| formula | system | theory | remark | monolayer 2D elastic constant C11 [N/m] | monolayer 2D elastic constant C12 [N/m] |
|---|---|---|---|---|---|
| AP-stacked bilayer SnSe2 along the sliding path from AbC AcB to AbC BaC | vertical pressure Pz = 2 GPa, site labels in bottom-up order, uppercase anions | r2SCAN+rVV10 | not checked against measurements | 70.6 | 17.3 |
| parallel WSe2 bilayer whose stacking order changes from AbA BcB to AbA CaC as one layer slides over the other | biaxial strain of -2%, stacking sequence read from the bottom up, capital letters denote anions | DFT (LDA) | not checked against measurements | 156.7 | 26.6 |
| bilayer α-In2Se3 with oppositely polarized layers (tetrahedral sides outward) sliding from AbBcA BaCcB into AbBcA CbAaC registry | vertical pressure Pz = 1 GPa, site labels in bottom-up order, uppercase anions | rev-vdW-DF2 | not checked against measurements | 66.2 | 25.6 |
| AP-stacked bilayer PtSe2 along the sliding path from AbC AcB to AbC BaC | site order: bottom to top, uppercase = anion | DFT (LDA) | not checked against measurements | 75.3 | 20.8 |
| a parallel bilayer of BN sliding from Ab Bc to Ab Ca stacking | under a vertical pressure of 8 GPa, sites lettered from the bottom, anions in capitals | r2SCAN+rVV10 | not checked against measurements | 304.7 | 64.7 |
| 0°-aligned InSe bilayer with one layer shifting laterally from AbbA BccB to AbbA CaaC registry | vertical pressure Pz = 8 GPa, site labels in bottom-up order, uppercase anions | r2SCAN+rVV10 | not checked against measurements | 59.9 | 17.5 |